Crystal, Symmetry, System, Method, Remark, Result, measured
Mg2Hg, "Pnma, No. 62", -, r²SCAN, -, flat-surface absorptance averaged over the solar spectrum 21 %; −ε1/ε2 at 633 nm 0.92; reflectivity R(λ = 633 nm) 77 %; daylight transmittance at a film thickness of 10 nm 16 %, -
Cs2CdGe4, "Imm2, No. 44", "gap: own, wavelength: 1550, thickness: 500", "r²SCAN+rVV10 with independent particles and r²SCAN+rVV10's gap, at long wavelengths", -, long-wavelength refractive index (IPA) 2.82; independent-particle birefringence Δn in the long-wavelength limit 0.678, -
Li5TlB4, "Pmm2, No. 25", -, r²SCAN, -, V/N 13 Å³/atom, -
LiTaO2, P63/mmc, temperature: 300, Boltzmann equation in r²SCAN, -, "average κL (r2SCAN, 300 K) 13.0 W m-1 K-1", -
NaIn2GaF6, "Fm-3m, No. 225", -, r²SCAN, -, high-frequency dielectric constant ε∞ (r2SCAN) 3.35, -
Ti2Pd3Pt3, "P63/mmc, No. 194", "wavelength: 633, thickness: 10", r²SCAN, -, "plasma frequency anisotropy ωp,mid/ωp,max along the principal axes 1; reflectivity R(λ = 633 nm) 64 %; −ε1/ε2 at 633 nm 0.00; L* colour parameter 85; a* -1; b* color value (+ yellow, − blue) 2", -
Li2MoO4, "I-42m, No. 121", -, r²SCAN, -, optical permittivity ε_opt 2.82; min ω_opt(Γ) 181 cm-1; max. Gamma-point phonon frequency (incl. LO/TO splitting) 928 cm-1, -
Tl2HfF6, "Fm-3m, No. 225", -, r²SCAN, -, density 6.97 g/cm³; E_compound − E_competing phases 62 meV/atom; E_coh 4.87 eV/atom, -
Ac2CoAlO6, "Fm-3m, No. 225", -, r²SCAN+U, -, modulus of rigidity 133 GPa; Young's modulus of elasticity 328 GPa, -
Li2PdF4, "C2/m, No. 12", temperature: 300, "Boltzmann equation in PET-MAD, on a structure that the potential relaxed and DFT didn't", -, "coherence fraction κC/κL at 300 K (MLIP, BTE) 14 %; fraction of the scattering of heat-carrying phonons arising from four-phonon (4ph) processes at 300 K in a Boltzmann transport calculation with a machine learning interatomic potential (MLIP) 23 %; phonon MFP at 50% of cumulative κL at 300 K from the Boltzmann transport equation with an MLIP 2.8 nm", -
Al5C3N, "P63mc, No. 186", -, r²SCAN, -, density 3.02 g/cm³; E_compound − E_competing phases 54 meV/atom; E_coh 5.55 eV/atom, "density = 3.039 g/cm³ (X-ray density, X-ray diffraction)"
KSnF3, "R3c, No. 161", -, G0W0 with spin-orbit coupling, -, computed energy gap 7.0 eV, -
Li2RhSb, "F-43m, No. 216", -, r²SCAN, -, V/N 15 Å³/atom, -
Rb4Au3H, "Im-3m, No. 229", -, r²SCAN+rVV10 with independent particles and r²SCAN+rVV10's gap, -, high-frequency dielectric constant ε∞ in the independent-particle approximation 5.86; polarization anisotropy of the absorption onset 0.00 eV, -
ZnGa2SnP4, Pm, -, "a calculation of effective masses (r²SCAN on HSE06's structure, without spin-orbit coupling)", -, hole effective mass in the lightest direction 0.16 m0; hole effective mass in the heaviest direction 42.15 m0; splitting between the top two valence bands at the VBM 0.19 eV; smallest vertical gap to the next band up among states near the conduction band edge 0.46 eV; smallest energy separation to the next band among states near the valence band maximum 0.16 eV; larger of mean me* and mean mh* at the r²SCAN level 0.37 m0, -
6H-RbMgCl3, -, -, HSE06, -, "computed smallest direct band-gap energy Eg,dir 6.32 eV", -
Cu2MgGeSe4, "I-4, No. 82", -, the Wannier-Mott model (on r²SCAN's masses and permittivity), -, exciton Bohr radius (Wannier-Mott model) 67.0 angstrom; exciton binding energy in the hydrogenic Wannier model 0.011 eV, -
HfOS, "R-3m, No. 166", "temperature: 300, doping: 20", a constant relaxation time in r²SCAN with spin-orbit coupling, -, "S (n-type, 10²⁰ cm⁻³, 300 K, constant τ) -279 uV/K; Seebeck coefficient at 300 K and a hole concentration of 10²⁰ cm⁻³ in the constant relaxation time approximation 237 uV/K", -
SrAu, "Pm-3m, No. 221", -, r²SCAN, -, "spectral width of the hyperbolic region 0.00 eV; CIELAB chroma 34; L* colour parameter 72; a* 6; b* color value (+ yellow, − blue) 34; smallest eigenvalue of the plasma frequency tensor 6.18 eV", -
CsAgSi2Cl6, "Fm-3m, No. 225", -, r²SCAN+rVV10, -, density 3.37 g/cm³; E_compound − E_competing phases 494 meV/atom; E_coh 3.06 eV/atom; N(EF) 0.11 per eV per atom, -
orthorhombic polyethylene (CH2), -, -, r²SCAN, -, magnetic moment 0.0 μ_B/atom, -
Pb2(BO3)F, "P1, No. 1", "gap: HSE06, wavelength: 589, thickness: 500", "an independent-particle absorption spectrum (r²SCAN, shifted to HSE06's gap)", -, computed absorption onset relative to the band gap 0.18 eV; refractive index at 589 nm 2.07; Δn(589 nm) 0.155, -
C15 CaPd2, "Fd-3m, No. 227", -, r²SCAN, -, formation energy -0.7 eV/atom, -
Sr3AsN, "Cmcm, No. 63", -, r²SCAN+rVV10, -, V/N 26 Å³/atom, -
HfVSb, "I4/mmm, No. 139", -, r²SCAN, -, flat-surface absorptance averaged over the solar spectrum 47 %; −ε1/ε2 at 532 nm 0.00; reflectivity R(λ = 532 nm) 49 %; daylight transmittance at a film thickness of 10 nm 26 %, -
ordered Hf0.5Ti0.5Nb, "Fm-3m, No. 225", -, r²SCAN, -, magnetic moment 0.3 μ_B/atom, -
Sc3Ga5O12, "P21, No. 4", -, G0W0 with the Wannier-Mott model (from r²SCAN), with the binding by the Wannier-Mott model, computed optical energy gap from BSE on top of G0W0 5.53 eV, -
NaHTe, "P21/m, No. 11", -, r²SCAN, -, magnetic moment 0.0 μ_B/atom, -
Sn2SeBr2, "P-3m1, No. 164", -, r²SCAN+rVV10, -, density 5.10 g/cm³; E_coh 3.15 eV/atom, -
SrBeSi, P-6m2, -, r²SCAN, -, formation energy -0.3 eV/atom, -
alpha-cristobalite AlPO4, -, -, HSE06, -, "computed smallest direct band-gap energy Eg,dir 7.47 eV", -
Li3VS4, "I-42m, No. 121", -, "r²SCAN, static, by perturbation theory", -, static Kurtz–Perry effective NLO coefficient dKP 14.57 pm/V; largest zero-frequency second-harmonic coefficient d for co-polarized fields 19.91 pm/V, -